Computed values

ordered Hf0.5Zr0.5O2 in No. 7, Sc–vacancy complex (Sc(Hf)–Vac(O)), atomically ordered alloy, global-minimum geometry for each charge state q by HSE06 (remark: not checked against measurements) => Ω_rel at q = 0 -0.6 Å³
sinoite (Si2N2O), Ar interstitial defect, in the lowest-lying minimum on its diffusion path by r2SCAN (remark: not checked against measurements) => Ω_rel at q = 0 15.7 Å³
Si, Se–O complex (Se(Si)–O(i)), minimum-energy configuration at every charge state by r2SCAN => relaxation volume (charge state +1, electron reservoir at the VBM) 16.7 Å³, defect relaxation volume in charge state +1 at EF = E_CBM 13.8 Å³, biaxial strain coefficient of the defect formation energy ((001) plane, tensile positive), lowest value over all orientations, charge state +1, Fermi energy at the valence-band edge -138 meV/%, upper bound over defect orientations of the formation energy change per unit tensile biaxial strain in the (001) plane, charge +1, Fermi level at VBM -107 meV/%, strain derivative of the defect formation energy for uniaxial stress along [110] (tensile strain positive), charge state +1, EF at the VBM, minimum over defect orientations -112 meV/%, strain coefficient of the formation energy (tension positive) for uniaxial loading along [110] with free lateral relaxation, most positive over orientations, charge +1, Fermi level at EV -17 meV/%
monoclinic HfO2, Si–Li complex (Si(Hf)–Li(i)), minimum-energy configuration at every charge state by HSE06 (remark: not checked against measurements) => relaxation volume (charge state +1, electron reservoir at the VBM) -4.4 Å³, defect relaxation volume in charge state +1 at EF = E_CBM -4.3 Å³, linear strain dependence of the formation energy under in-plane biaxial tension on (001), defect charge +1, Fermi level pinned at the valence band edge 249 meV/%, formation energy change per unit tensile strain under [100] uniaxial stress, q = +1, EF at the valence band maximum 94 meV/%